Calculated properties

compound & space group & functional & states at the Fermi level [per eV per atom] \\
\hline
InAu2AgMg2Y3 & #38 & r2SCAN & 0.63 \\
MgNiGe & Pnma & r2SCAN & 0.39 \\
YAgHgCd & F-43m & r2SCAN & 0.38 \\
AuZrMg & #194 & r2SCAN & 0.58 \\
Ca2FeIrO6 & C2/m & r2SCAN+U & 0.26 \\
Sr5Ru2N6 & C2/c & r2SCAN & 0.43 \\
CoSc3 & #63 & r2SCAN & 0.75 \\
SnNi2Y & #194 & r2SCAN & 0.55 \\
VCoAl & Cmcm & r2SCAN & 0.43 \\
Zn2Ni3Fe & #123 & r2SCAN & 0.54 \\
Ca2Cu4SnGe3 & P-4m2 & r2SCAN & 0.35 \\
Y2Sc3Rh2 & C2/m & r2SCAN & 0.97 \\
ZnAu2Sr2 & #12 & r2SCAN & 0.46 \\
Pd6Pt5Cu & Cmmm & r2SCAN & 1.61 \\
CoCl3F4 & #2 & r2SCAN+U+rVV10 & 0.19 \\
CuPd9Mn2 & #123 & r2SCAN & 0.87 \\
Co2Fe3 & #123 & r2SCAN & 0.34 \\
PtAuGa2 & C2/m & r2SCAN & 0.34 \\
Ru3MnSc4 & #139 & r2SCAN & 0.55 \\
Ba8PtN2 & C2/c & r2SCAN+rVV10 & 0.54 \\
tetra-auricupride (AuCu) & - & r2SCAN & 0.28 \\
Fe5B2As & #140 & r2SCAN & 0.43 \\
La8As3Se4 & #12 & r2SCAN+rVV10 & 0.45 \\
VCo5Ga2 & I4/mmm & r2SCAN & 0.58 \\